DFT results

Cu2 Hg1 Pb1 S4 (I-42m), -1% biaxial strain in the (001) plane by r2SCAN+rVV10 → near-Fermi-level density of states (DOS, window half-width ≈ 0.2 eV) 0.235 states/eV per atom, strain energy 0.777 meV per atom, average in-plane normal stress (+ tensile, − compressive) -0.580 GPa